DFT results

formula, system, theory, remark, "dopant or impurity segregation energy, bulk Rh substitutional site as zero (negative if trapped) [eV]"
Mo at the Σ3 (111)[1-10] symmetric tilt grain boundary in fcc Rh, "substituting for Rh on the boundary plane, one solute atom per 0.75 nm²", DFT-r2SCAN, this method missed its lab check, -0.04